Simulation summary

non-crystalline MgSiO₃, reaction Mg-O + H2O → Mg-OH + H-O of one molecule with one Mg-O bond, at one 1.97 Å bond picked for a low transition state and for a low product, with the attacked Mg bonded to 4 O, and the leaving O to 1 Si and 2 Mg at angles of 91° and 141° to the bond, with the molecule beside it, before it reacts; r²SCAN+rVV10 (remark: a learned potential made the glass; other bonds change too); net Bader charge of the magnesium atom under attack: 1.69 e; Bader charge on the leaving O atom: -1.63 e; q_Bader(O of the molecule): -1.40 e; transferred-H Bader charge: 0.65 e